cubic KBaNb2O6 in No. 225; DFT-r2SCAN; density: 5.73 g/cm^3; decomposition energy ΔEd (compound minus competing phases): -3 meV atom⁻¹; E_coh per atom: 6.26 eV per atom; DOS at the Fermi level: 0.19 per eV per atom